Crystal; System; Theory; Remark; Result
V_O in a-In-Ga-Zn-O (In:Ga:Zn = 1:2:1); n = 30 electron-trap sites, EF = E_CBM; HSE06 (relaxed in HSE06); "a learned potential made the glass; not checked against measurements"; "percentage of sites whose stable charge state is 0 70 %; percentage of sites whose stable charge state is +2 30 %"
SiMe4 adsorbed on bare TiN(100); molecularly adsorbed at 0.86 per nm²; r2SCAN+rVV10; -; "surface deformation energy 0.01 eV; adsorbate contribution to the deformation energy 0.07 eV; interaction energy of the deformed adsorbate and surface -0.64 eV; nonlocal vdW term of the adsorption energy -0.39 eV"